Simulation summary

## GaAlSbAs (space group P3m1)
GGA-PBEsol results
remark: doubtful: the cell and its end members may not have kept one structure
E_mix (ref. GaAlSb2 and GaAlAs2, both P3m1): 15.37 meV per atom